Simulation summary

Within PET-OMAD-S+D3(BJ) (machine-learned potential), Cu2InAlO4 (space group P-3m1, trigonal) (+2% biaxial strain in the (10-10) plane, other dimensions held) (remark: without LO-TO splitting) is found to have a highest-frequency Γ mode without LO–TO splitting of 703 cm⁻¹.